Calculated properties

AgTa(PO4)2 [C2/m], O 1s core level, reference: IrO2, in space group 136 by DFT-r2SCAN -> core-electron binding energy (CEBE) measured from the VB top 530.60 eV, core-level shift 0.60 eV, initial-state contribution to the binding energy shift -1.91 eV, core-hole screening contribution to the binding energy shift 2.51 eV
tellurite (TeO2), Te 3d core level, reference: NiTe2, in space group 164 by DFT-r2SCAN -> core-electron binding energy (CEBE) measured from the VB top 575.06 eV, core-level shift 2.44 eV, initial-state contribution to the binding energy shift 0.55 eV, core-hole screening contribution to the binding energy shift 1.89 eV
Sr2MgGe2O7 melilite, Mg 2p core level, reference: magnesium, in space group 194 by DFT-r2SCAN -> core-electron binding energy (CEBE) measured from the VB top 46.95 eV, core-level shift -2.55 eV, initial-state contribution to the binding energy shift -5.02 eV, core-hole screening contribution to the binding energy shift 2.47 eV
tetragonal BeZnGe2As4 [I-4], As 3d5/2 core level by DFT-HSE06 -> core-electron binding energy (CEBE) measured from the VB top 40.30 eV
corundum-type Mg4Ta2O9 [P-3c1], Mg 2p core level, reference: magnesium, in space group 194 by DFT-r2SCAN -> core-electron binding energy (CEBE) measured from the VB top 47.64 eV, core-level shift -1.86 eV, initial-state contribution to the binding energy shift -4.09 eV, core-hole screening contribution to the binding energy shift 2.22 eV
tetragonal In2TeS2 [I41md], S 2p3/2 core level by DFT-HSE06 -> core-electron binding energy (CEBE) measured from the VB top 160.39 eV
Ag3NSeO3 [R3c], Se 3d5/2 core level by DFT-HSE06 -> core-electron binding energy (CEBE) measured from the VB top 57.30 eV
thortveitite-type Sc2Ge2O7, O 1s core level, reference: IrO2, in space group 136 by DFT-r2SCAN -> core-electron binding energy (CEBE) measured from the VB top 528.22 eV, core-level shift -1.78 eV, initial-state contribution to the binding energy shift -3.79 eV, core-hole screening contribution to the binding energy shift 2.01 eV